Simulation summary

Within GGA-PBEsol, Zn3S2Se (space group P-4m2) is found to have a calculated direct gap Eg,dir of 1.655 eV.

Within r²SCAN, IrAsTe (space group Pca21) (-2.25% uniaxial strain along [010], other dimensions held) is found to have a calculated direct gap Eg,dir of 1.439 eV.

NaBaTiBiO6 (space group #216) (+1% (001) biaxial strain) was studied in DD-RSH-CAM, where its calculated direct gap Eg,dir equals 3.017 eV.

CHCl3 (space group #173) (pressurized to 3 GPa) was studied in DD-r2SCANH, where its calculated direct gap Eg,dir equals 8.438 eV.

Within SCAN, RbGaHf2O6 (space group P4/mmm) is found to have a calculated direct gap Eg,dir of 2.242 eV.

Within HSE06+D3(BJ), C7H5IO2 (space group P21) (at 1.5 GPa) is found to have a calculated direct gap Eg,dir of 2.939 eV.

SiS (space group #74) was studied in LC-ωPBE, where its calculated direct gap Eg,dir equals 5.578 eV.

Within GGA-PBEsol, NaBa4Ta3O12 (space group #229) (under +3% shear between [110] and [001]) is found to have a calculated direct gap Eg,dir of 2.938 eV.

CTe2 (space group #62) was studied in DD-RSH-CAM, where its calculated direct gap Eg,dir equals 1.923 eV.

Within GW (G0W0@r2SCAN), cyclododecasulfur (S) (biaxially strained by +2.4% in the (010) plane, cell otherwise fixed) is found to have a calculated direct gap Eg,dir of 3.971 eV.

Within HSE, ordered Mg0.25Hg0.75S0.5Se0.5 (space group #160) (biaxially strained by +2% in the (0001) plane, cell otherwise fixed) is found to have a calculated direct gap Eg,dir of 0.440 eV.

Within PBE0, Li2Ba2SbBi (space group #187) is found to have a calculated direct gap Eg,dir of 1.938 eV.

Within SCAN0, ordered GaP0.875As0.125 (space group #42) is found to have a calculated direct gap Eg,dir of 3.023 eV.

BAl2N2As (space group #156) was studied in HSE, where its calculated direct gap Eg,dir equals 1.387 eV and its median energy of optical transitions equals 7.737 eV.

ordered Ga0.2In0.6Al0.2N (space group #160) was studied in HSE, where its calculated direct gap Eg,dir equals 1.169 eV and its reciprocal of the direction-averaged inverse hole effective mass equals 0.370 m₀.

C9H7N3 (space group #2) was studied in r2SCAN+D3(BJ), where its calculated direct gap Eg,dir equals 2.305 eV.

Within r2SCAN+rVV10, Mg2AgAlTe4 (space group #121) (-1% (100) biaxial strain) is found to have a calculated direct gap Eg,dir of 2.305 eV.

Within vdW-DF-C09, LiNCO (space group #148) is found to have a calculated direct gap Eg,dir of 5.141 eV.

Within r2SCANh, In2Ge2S7 (space group #227) (remark: doubtful: the run may have ended in a false, metastable or unconverged electronic or spin state) is found to have a calculated direct gap Eg,dir of 0.207 eV.

Within HSE12s, Ag2HgSiSe3Te (space group #8) (-1.5% (010) biaxial strain) is found to have a calculated direct gap Eg,dir of 1.017 eV.

GaAl4N5 (space group I4/m) was studied in DFT-LDA, where its calculated direct gap Eg,dir equals 3.689 eV.

Hf2SnS3Se3 (space group P3m1) was studied in HSE12s, where its calculated direct gap Eg,dir equals 2.003 eV.

CsHgCoH6 (space group #149) (pressurized to 3 GPa) was studied in HSE, where its calculated direct gap Eg,dir equals 3.858 eV and its reciprocal of the direction-averaged inverse hole effective mass equals 0.579 m₀.

layered perovskite Sr2TiO4 was studied in r²SCAN, where its calculated direct gap Eg,dir equals 2.612 eV.

Within HSE, FrK2Cu3Sb2 (space group R-3m) is found to have a calculated direct gap Eg,dir of 1.724 eV.

Within AM05, AlB3N4 (space group #38) is found to have a calculated direct gap Eg,dir of 5.478 eV.

Pb5SnS6 (space group #10) (pressurized to 1.5 GPa) was studied in r²SCAN, where its calculated direct gap Eg,dir equals 0.200 eV.

GeS2 (space group #122) (-1% (100) biaxial strain) was studied in HSE, where its calculated direct gap Eg,dir equals 3.895 eV, its reciprocal of the direction-averaged inverse hole effective mass equals 0.652 m₀, its strain energy Es equals 0.935 meV/atom and its direction-averaged in-plane stress σip (positive for tension) equals -0.616 GPa.

Within SCAN0, In3AsS3 (space group #8) (-2.25% (010) biaxial strain) is found to have a calculated direct gap Eg,dir of 2.261 eV.

orthorhombic-I HfO2 (ε = +2% along [100], all other strain components zero) was studied in GGA-PBEsol, where its calculated direct gap Eg,dir equals 4.302 eV. Experimentally, unstrained HfO2 (phase not stated) has a smallest direct gap of 5.9 eV.

Na2La2SbCl5 (space group #139) (pressurized to 1 GPa) was studied in TASK, where its calculated direct gap Eg,dir equals 0.711 eV.

CdBiAsO5 (space group #2) (biaxially strained by +3% in the (001) plane, cell otherwise fixed) was studied in r²SCAN, where its calculated direct gap Eg,dir equals 3.739 eV.